Simulation summary

Compound  Space group  Functional  Result
In2Ti2O7  C2/m  r²SCAN  C11 265 GPa; C12 121 GPa; C13 109 GPa; C22 168 GPa; C23 110 GPa; C33 204 GPa
Ho-Au compound HoAu3  Pmmn  r²SCAN  C11 176 GPa; C12 88.4 GPa; C13 92.8 GPa; C22 134 GPa; C23 107 GPa; C33 195 GPa
Ba6Bi2SbAs  P21/c  r2SCAN+rVV10  C46 -0.5 GPa
YMg2Pt  Cmcm  r²SCAN  C11 103 GPa; C12 64.7 GPa; C13 57.6 GPa; C22 121 GPa; C23 44.2 GPa; C33 101 GPa
Ba8In2Sn  C2/m  r²SCAN  C11 24.7 GPa; C12 8.4 GPa; C13 8.1 GPa; C22 32.3 GPa; C23 10.4 GPa; C33 27.3 GPa
Nb-Ag-Au compound NbAgAu4  P4/mmm  r²SCAN  C11 179 GPa; C12 124 GPa; C13 144 GPa; C33 173 GPa; C44 49.0 GPa; C66 30.6 GPa
AlPSe  C2/m  r2SCAN+rVV10  C44 29.1 GPa; C55 16.8 GPa; C66 12.4 GPa; C15 -0.3 GPa; C25 -1.2 GPa; C35 -18.8 GPa
La2AuAl  P4/mmm  r²SCAN  C11 82.0 GPa; C12 39.0 GPa; C13 52.2 GPa; C33 88.6 GPa; C44 27.1 GPa; C66 36.1 GPa
Sc3RuRh2Si3  Amm2  r²SCAN  C11 220 GPa; C12 118 GPa; C13 121 GPa; C22 294 GPa; C23 100 GPa; C33 294 GPa
Ti-Ni-Ir compound Ti5NiIr4  P4/mmm  r²SCAN  C11 369 GPa; C12 142 GPa; C13 179 GPa; C33 320 GPa; C44 73.0 GPa; C66 68.8 GPa
MgNi2TeO6  P21/c  r2SCAN+U  C46 -2.7 GPa
Li2AlO(BO3)  P21/c  r²SCAN  C44 50.1 GPa; C55 55.8 GPa; C66 46.6 GPa; C15 35.8 GPa; C25 4.4 GPa; C35 37.3 GPa
Ca2Ir2GaGe3  Cm  r²SCAN  C46 0.3 GPa
lanthanum cobalt nitride LaCoN3  P-1  r²SCAN  C24 14.4 GPa; C25 9.9 GPa; C26 -12.2 GPa; C34 34.8 GPa; C35 21.5 GPa; C36 15.5 GPa
hafnium gallium aluminum carbide Hf4GaAlC2  P-6m2  r²SCAN  C11 312 GPa; C12 70.6 GPa; C13 72.8 GPa; C33 273 GPa; C44 108 GPa
yttrium ruthenium platinum silicide Y2RuPt3Si4  P-4m2  r²SCAN  C11 276 GPa; C12 115 GPa; C13 132 GPa; C33 261 GPa; C44 78.0 GPa; C66 88.0 GPa